Calculated properties

Calculations on an O atom (bonded to 3 Zn; 3.14 Å from the defect) at an O vacancy (charge +2; the missing O was bonded to 1 Ga and 3 Zn; nearest metals Zn at 2.0 Å, Zn at 2.5 Å, Zn at 2.8 Å, Zn at 2.8 Å and Ga at 3.0 Å) in a-In–Ga–Zn–O with cation ratio In:Ga:Zn = 1:3:6 with r2SCAN (remark: not checked against measurements; a learned potential made the glass; includes a lasting rearrangement of the glass; without the cell's charged background, about 0.2 eV higher per unit of positive charge; with the core hole its sign may differ) yield an initial-state O 1s core-level shift (CLS) from the mean O binding energy in the defect-free film of 0.10 eV and an initial-state O 1s core-level shift (CLS) from the same atom's binding energy in the pristine structure of 0.27 eV.
Calculations on an O atom (neighbours Ga at 1.87 Å (which has 4 O), Ga at 1.88 Å (4 O), Ga at 1.92 Å (4 O); 2.9 Å from the defect) at an O vacancy (charge 0; the missing O was bonded to 1 In and 2 Ga; nearest metals Ga at 1.6 Å, In at 1.7 Å, Ga at 2.8 Å, Ga at 3.2 Å and Ga at 3.6 Å) in a-In–Ga–Zn–O with cation ratio In:Ga:Zn = 2:3:1 with r2SCAN (remark: not checked against measurements; a learned potential made the glass; includes a lasting rearrangement of the glass; with the core hole its sign may differ) yield an initial-state O 1s core-level shift (CLS) from the mean O binding energy in the defect-free film of 1.10 eV and an initial-state O 1s core-level shift (CLS) from the same atom's binding energy in the pristine structure of 0.56 eV.
Calculations on an O atom (bonded to 2 In and 2 Zn; 2.76 Å from the defect) (the lower in shift of 2 such) at an O vacancy holding two H (charge 0; as two H on metals; the missing O was bonded to 2 In and 2 Zn; nearest metals In at 2.0 Å, Zn at 2.1 Å, Zn at 2.2 Å, In at 2.9 Å and Ga at 3.1 Å) in amorphous In-Ga-Zn oxide (In:Ga:Zn = 1:1:4) with r2SCAN (remark: not checked against measurements; a learned potential made the glass; with the core hole its sign may differ) yield an initial-state O 1s core-level shift (CLS) from the mean O binding energy in the defect-free film of -0.13 eV and an initial-state O 1s core-level shift (CLS) from the same atom's binding energy in the pristine structure of 0.09 eV.
With r2SCAN, we obtain for an O atom (bonded to 1 Ga and 2 Zn; 3.65 Å from the defect) at an O vacancy holding two H (charge +2; as one H on metal and a hydroxyl; the missing O was bonded to 1 Ga and 2 Zn; nearest metals Ga at 1.9 Å, Zn at 2.0 Å, Zn at 2.5 Å, Ga at 3.3 Å and Zn at 3.4 Å) in a-In–Ga–Zn–O with cation ratio In:Ga:Zn = 1:1:2 (remark: not checked against measurements; a learned potential made the glass; without the cell's charged background, about 0.2 eV higher per unit of positive charge; with the core hole its sign may differ) an initial-state O 1s core-level shift (CLS) from the mean O binding energy in the defect-free film of -0.16 eV and an initial-state O 1s core-level shift (CLS) from the same atom's binding energy in the pristine structure of 0.17 eV.
Calculations on an O atom (bonded to 1 In and 2 Ga; 2.61 Å from the defect) at an O vacancy with one H 2.6 Å away (charge -1; as H on metal; the missing O was bonded to 1 In and 2 Ga; the metals nearest to the vacant site are Ga at 1.4 Å, In at 1.9 Å, Ga at 2.1 Å, Zn at 3.1 Å and Ga at 3.4 Å) in a-In–Ga–Zn–O with cation ratio In:Ga:Zn = 1:4:1 with r2SCAN (remark: not checked against measurements; a learned potential made the glass; metals trap two of the electrons, and in HSE06 such forms are almost never as stable as charge +1; without the cell's charged background, about 0.2 eV higher per unit of positive charge; with the core hole its sign may differ) yield an initial-state O 1s core-level shift (CLS) from the mean O binding energy in the defect-free film of -0.32 eV and an initial-state O 1s core-level shift (CLS) from the same atom's binding energy in the pristine structure of -0.08 eV.
With r2SCAN, we obtain for an O atom (bonded to 3 In and 1 Zn; 3.69 Å from the defect) at two interstitial H from a split H2 (charge 0; as one H on metal and a hydroxyl; the metals nearest to either H are Zn at 1.7 Å, Zn at 1.8 Å, In at 2.7 Å, Zn at 2.7 Å and Zn at 2.7 Å) in a-In–Ga–Zn–O with cation ratio In:Ga:Zn = 5:1:6 (remark: not checked against measurements; a learned potential made the glass; with the core hole its sign may differ) an initial-state O 1s core-level shift (CLS) from the mean O binding energy in the defect-free film of 0.30 eV and an initial-state O 1s core-level shift (CLS) from the same atom's binding energy in the pristine structure of 0.05 eV.
Calculations on an O atom (bonded to 2 In and 1 Ga; 3.08 Å from the defect) at an O vacancy (charge +2; the missing O was bonded to 3 In and 1 Ga; nearest metals In at 2.3 Å, In at 2.4 Å, Ga at 2.4 Å, In at 2.5 Å and Ga at 3.7 Å) in a-In–Ga–Zn–O with cation ratio In:Ga:Zn = 3:2:1 with r2SCAN (remark: not checked against measurements; a learned potential made the glass; without the cell's charged background, about 0.2 eV higher per unit of positive charge; with the core hole its sign may differ) yield an initial-state O 1s core-level shift (CLS) from the mean O binding energy in the defect-free film of -0.62 eV and an initial-state O 1s core-level shift (CLS) from the same atom's binding energy in the pristine structure of 0.00 eV.
With r2SCAN, we obtain for an O atom (bonded to 3 Ga; 3.24 Å from the defect) at an O vacancy (charge 0; the missing O was bonded to 1 In and 2 Ga; nearest metals Ga at 1.5 Å, In at 1.8 Å, Ga at 2.3 Å, Ga at 3.2 Å and Ga at 3.4 Å) in a-InGaO (In:Ga = 1:5) (remark: not checked against measurements; a learned potential made the glass; with the core hole its sign may differ) an initial-state O 1s core-level shift (CLS) from the mean O binding energy in the defect-free film of -0.04 eV and an initial-state O 1s core-level shift (CLS) from the same atom's binding energy in the pristine structure of 0.00 eV.
With r2SCAN, we obtain for an O atom (bonded to 2 In and 1 Zn; 3.21 Å from the defect) at an O vacancy with one H 2.2 Å away (charge -1; as H on metal; the missing O was bonded to 2 In and 1 Ga; the metals nearest to the vacant site are In at 1.4 Å, In at 1.9 Å, Ga at 2.9 Å, Zn at 3.0 Å and Ga at 3.1 Å) in amorphous InGaZnO4 of low density (5.53 g/cm³) (remark: not checked against measurements; a learned potential made the glass; it may ionize in a larger cell; metals trap two of the electrons, and in HSE06 such forms are almost never as stable as charge +1; without the cell's charged background, about 0.2 eV higher per unit of positive charge; with the core hole its sign may differ) an initial-state O 1s core-level shift (CLS) from the mean O binding energy in the defect-free film of -0.54 eV and an initial-state O 1s core-level shift (CLS) from the same atom's binding energy in the pristine structure of -0.05 eV.
With r2SCAN, we obtain for an O atom (bonded to 2 In and 1 Ga; 2.75 Å from the defect) at an O vacancy holding one H (charge +1; as H on metal; the missing O was bonded to 1 In, 1 Ga and 1 Zn; nearest metals Ga at 1.7 Å, Zn at 1.8 Å, In at 2.3 Å, Zn at 3.4 Å and In at 3.5 Å) in a-In–Ga–Zn–O with cation ratio In:Ga:Zn = 5:1:3 (remark: not checked against measurements; a learned potential made the glass; without the cell's charged background, about 0.2 eV higher per unit of positive charge; with the core hole its sign may differ) an initial-state O 1s core-level shift (CLS) from the mean O binding energy in the defect-free film of 0.17 eV and an initial-state O 1s core-level shift (CLS) from the same atom's binding energy in the pristine structure of 0.14 eV.
Calculations on an O atom (neighbours Ga at 1.87 Å (which has 4 O), Zn at 2.00 Å (4 O), Zn at 2.05 Å (4 O), Zn at 2.13 Å (4 O)) in amorphous Ga-Zn oxide (Ga:Zn = 1:2) (defect-free, quenched sample 7) with r2SCAN (remark: not checked against measurements; a learned potential made the glass) yield an initial-state O 1s core-level shift (CLS) from the mean O binding energy in the defect-free film of -0.07 eV.
Calculations on an O atom (bonded to 4 Zn; 3.18 Å from the defect) at interstitial H (charge -1; as H on metal; nearest metals Zn at 1.8 Å, Zn at 1.8 Å, Zn at 2.6 Å, Zn at 2.8 Å and Zn at 2.8 Å) in a-GaZnO (Ga:Zn = 1:5) with r2SCAN (remark: not checked against measurements; a learned potential made the glass; usually not the lowest form at this charge; without the cell's charged background, about 0.2 eV higher per unit of positive charge; with the core hole its sign may differ) yield an initial-state O 1s core-level shift (CLS) from the mean O binding energy in the defect-free film of 0.21 eV and an initial-state O 1s core-level shift (CLS) from the same atom's binding energy in the pristine structure of -0.09 eV.
Calculations on an O atom (bonded to 3 In and 1 Zn; 3.20 Å from the defect) at an O vacancy holding two H (charge 0; as two H on metals; the missing O was bonded to 2 In and 2 Zn; nearest metals Zn at 2.1 Å, In at 2.3 Å, In at 2.5 Å, In at 3.0 Å and Zn at 3.3 Å) in a-InZnO (In:Zn = 2:1) with r2SCAN (remark: not checked against measurements; a learned potential made the glass; includes a lasting rearrangement of the glass; with the core hole its sign may differ) yield an initial-state O 1s core-level shift (CLS) from the mean O binding energy in the defect-free film of -0.06 eV and an initial-state O 1s core-level shift (CLS) from the same atom's binding energy in the pristine structure of -0.10 eV.
With r2SCAN, we obtain for an O atom (bonded to 2 Ga and 1 Zn; 3.47 Å from the defect) at interstitial H (charge -1; as H on metal; nearest metals Zn at 1.7 Å, Zn at 1.7 Å, Ga at 3.1 Å, Ga at 3.2 Å and Ga at 3.4 Å) in amorphous Ga-Zn oxide (Ga:Zn = 1:1) (remark: not checked against measurements; a learned potential made the glass; usually not the lowest form at this charge; without the cell's charged background, about 0.2 eV higher per unit of positive charge; with the core hole its sign may differ) an initial-state O 1s core-level shift (CLS) from the mean O binding energy in the defect-free film of -0.17 eV and an initial-state O 1s core-level shift (CLS) from the same atom's binding energy in the pristine structure of -0.06 eV.
With r2SCAN, we obtain for an O atom (bonded to 3 In and 1 Zn; 3.49 Å from the defect) at an O vacancy holding one H (charge +1; as H on metal; the missing O was bonded to 2 In and 2 Zn; nearest metals Zn at 2.0 Å, In at 2.1 Å, Zn at 2.1 Å, In at 2.5 Å and Zn at 2.9 Å) in a-InZnO (In:Zn = 1:2) (remark: not checked against measurements; a learned potential made the glass; without the cell's charged background, about 0.2 eV higher per unit of positive charge; with the core hole its sign may differ) an initial-state O 1s core-level shift (CLS) from the mean O binding energy in the defect-free film of 0.01 eV and an initial-state O 1s core-level shift (CLS) from the same atom's binding energy in the pristine structure of 0.10 eV.
Calculations on an O atom (bonded to 2 In and 2 Ga; 3.76 Å from the defect) at an O vacancy (charge +2; the missing O was bonded to 4 In; nearest metals In at 2.2 Å, In at 2.4 Å, In at 2.7 Å, In at 2.7 Å and In at 3.3 Å) in a-InGaO (In:Ga = 3:1) with r2SCAN (remark: not checked against measurements; a learned potential made the glass; includes a lasting rearrangement of the glass; without the cell's charged background, about 0.2 eV higher per unit of positive charge; with the core hole its sign may differ) yield an initial-state O 1s core-level shift (CLS) from the mean O binding energy in the defect-free film of 0.92 eV and an initial-state O 1s core-level shift (CLS) from the same atom's binding energy in the pristine structure of 0.01 eV.